## Hf$_{2}$TiC$_{2}$N (I4mm)
PET-MAD-S 1.6 (machine-learned potential) results
remark: without LO-TO splitting
ω$_{max}$(Γ): 693 cm⁻¹

## InAlGa2N3P (Pm, #6)
r²SCAN results
length of lattice vector a: 5.626 Å
lattice parameter b: 3.431 Å
lattice constant c: 5.888 Å
volumetric mass density: 5.176 g/cm³
mean nearest-neighbour distance: 2.013 Å
β (conventional cell): 91.19 degrees

## HfV$_{2}$TiSi$_{8}$ (Cm), on the lattice of HfZr2TiSi8
r2SCAN+rVV10 results
density of states within about 0.4 eV of the Fermi energy: 0.484 states/eV per atom

## In$_{5}$PAs$_{2}$Sb$_{2}$ (R3m)
r²SCAN results
formation energy per atom: -0.29 eV atom⁻¹